At the GGA-PBEsol level, InGa2Sb3(11-20) (P3m1) (8.8 Å film) shows an average nearest-neighbor distance ⟨dNN⟩ of 2.671 Å, a distance between the top and bottom atomic planes of the slab of 7.659 Å and a minimum interatomic distance of 2.629 Å.

According to DFT-LDA, a (001)-oriented film of CuAl5 (about 13 Å thick ({111} on the underlying cubic axes)) has a near-Fermi-level density of states (DOS, window half-width ≈ 0.2 eV) of 0.384 states/eV per atom.

At the GGA-PBEsol level, a silicon atom occupying a scandium lattice site (Si_Sc) (next to 1 Sb, 1 Sc and 7 Te) in Sc2Sb2SeTe5 (Cm) (1 in 6) shows a substitution energy E_sub of 3.32 eV.

At the r²SCAN level, a mercury atom occupying an aluminum lattice site (Hg_Al) (site 7 of 7) in Al7P2As5 (R3m) (1 in 28) (remark: doubtful: the moment doesn't fit the electron count, so bands are partly filled on this k-mesh) shows a cell spin magnetic moment of 0.556 Bohr magnetons and a highest spin moment of any atom of 0.073 Bohr magnetons.

According to optB88-vdW, Sn substituting for Bi (site 1 of 2) in Bi2GaAlO6 (R3) (1 in 8) (remark: doubtful: it includes the strain energy of another functional's geometry) has a substitution energy E_sub of 0.54 eV.

According to r²SCAN, a neutral vacancy on the scandium sublattice (V_Sc) in spinel Sc2MnSe4 (28-atom cell, from the pure elements) (remark: doubtful: it includes the strain energy of another functional's geometry) has an E_f of 7.38 eV.

According to GGA-PBEsol, MnFeNi (P3m1) has an enthalpy of formation of 0.02 eV per atom.

At the GGA-PBEsol level, CdZnSe2 (Pmc21) shows a modulus of rigidity (Hill average) of 20.25 GPa, a Young's modulus E in the Hill approximation of 54.41 GPa, a Poisson's ratio from the Hill-averaged bulk and shear moduli of 0.344, an isotropic aggregate VP of 3.920 km/s, an aggregate shear-wave velocity VS of 1.913 km/s and a θD from the mean sound velocity of 218.2 K.